Computed values

At the HSE06 level, ZrRuTe (space group F-43m) shows a calculated band gap of 1.75 eV.
According to r2SCAN+U, Li4MnPtO6 (space group C2) has a calculated band gap of 1.86 eV.
According to HSE06, SrSnF4 (space group P4/mmm) has a calculated band gap of 4.15 eV.
At the HSE06 level, VCa7N6 (space group Pbcn, No. 60) shows a calculated band gap of 0.75 eV.
According to HSE06, Pu2CaRbCl8 (space group P2/m, No. 10) has a calculated band gap of 0.00 eV.
According to HSE06, BaSr2CdBr8 (space group P2/m) has a calculated band gap of 4.40 eV.
Experiment gives CdFe2O4 (Fd-3m) a band gap of 2.3 eV (n-type). According to HSE06, spinel cadmium ferrite has a calculated band gap of 3.39 eV.
According to HSE06, LaAsTe (space group P4/nmm, No. 129) has a calculated band gap of 0.00 eV.